Q: What does r2SCAN give for Mn5Ga3Ge2 (Cmcm)?
A: The shear modulus is 51 GPa and the Young's modulus is 120 GPa.

Task: estimate the AFQMC on cohesion (with the RPA's size correction) result for AlSiS (R-3m).
Answer: cohesive energy by AFQMC 4.51 eV per atom and share of the cohesive energy that comes from correlation 34.6 %

Task: estimate the r²SCAN+rVV10 result for ScAlTe3 (Cmc21).
Answer: energy of formation -0.98 eV/atom

Task: estimate the PBEsol result for Li3V2Sb4 (P63/mmc) (remark: the magnetic order is undecided).
Answer: net moment 0.08 μB/atom